Calculated properties

crystal; space group; method; result
TiNiRhIn; I4̄m2; r2SCAN; "colour CIELAB (L*) 79; colour CIELAB (a*) -2; colour CIELAB (b*) 5; colour CIELAB (C*) 5"
C₇H₅Cl₅OTi; P1̄; r2SCAN+rVV10 shifted to the HSE06 gap; "refractive index at 589 nm (at 32° from c) 1.83; refractive index at 589 nm (at 9° from a) 2.08; refractive index at 589 nm (at 56° from b) 2.17"
FeCo₆Ni₅; Immm; r2SCAN; "nearest neighbours (Ni–Ni) 2.41 Å; nearest neighbours (Co–Co) 2.43 Å; nearest neighbours (Fe–Ni) 2.47 Å"
NiPd₂Zn₄; I4/mmm; r2SCAN; "nearest neighbours (Ni–Zn) 2.43 Å; nearest neighbours (Pd–Zn) 2.58 Å"
K2BaMgSb2; Pmc21; r2SCAN+rVV10; "energy above hull 16 meV/atom; cohesive energy 2.78 eV/atom; density 3.78 g/cm³; formation energy with spin-orbit coupling -0.870 eV/atom"
Y3Au2Ga7; Cmmm; r2SCAN; "absorption of a small sphere in water (400 to 700 nm) 16 μm²/μm³; absorption of a small sphere in water (700 to 1350 nm) 4.7 μm²/μm³"
RbBiF₆; R3̄; r2SCAN shifted to the HSE06 gap; "onset of direct absorption at 1 per μm 5.53 eV; calculated onset above band gap 0.20 eV; onset of direct absorption at 10 per μm 5.76 eV; direct absorption at 589 nm 0.00 per μm; efficiency of an ideal solar cell 0.5 μm thick by direct absorption 0.0 %"
Ba₃HfTa₄O₁₅; Pc; r2SCAN; "electrons per atom (filled shells, O 2p) 5.0; band centre from the valence band top (filled shells, O 2p) -2.39 eV"
Y₃Co₄B₄C₃; I4/mmm; r2SCAN; "states at the Fermi level per eV per atom of its element (Y 4d) 0.20; states at the Fermi level per eV per atom of its element (Co 3d) 1.01; states at the Fermi level per eV per atom of its element (B 2p) 0.11; states at the Fermi level per eV per atom of its element (C 2p) 0.21"
La₃NiAl₂O₉; P3̄m1; r2SCAN+U; "resistivity times mean free path along worst axis 573 ×10⁻¹⁶ Ω m²; spin polarisation of current 100 %"
BiNiSbO₆; P4₂nm; r2SCAN+U; "electron mass (in the ab plane) 0.26 m_e; electron mass (along c) 0.23 m_e"
KAgScCl₆; C2; HSE06; calculated least direct gap 1.69 eV
NbSeBr3; P2/c; r2SCAN+rVV10; elastic constant (C46) -1.1 GPa
Ni₂HfSn; P6₃/mmc; r2SCAN; bulk modulus 166 GPa
La₂CuAuAl₆; P4mm; r2SCAN; "elastic constant (C11) 158 GPa; elastic constant (C12) 39.3 GPa; elastic constant (C13) 65.6 GPa; elastic constant (C33) 141 GPa; elastic constant (C44) 66.7 GPa; elastic constant (C66) 58.1 GPa"
MnInCr₂O₆; P1; r2SCAN+U; "shear modulus 91.6 GPa; Young's modulus 239 GPa; Poisson ratio 0.30; density 5.83 g/cm³; hydrostatic bulk modulus 200 GPa; universal anisotropy index 0.21"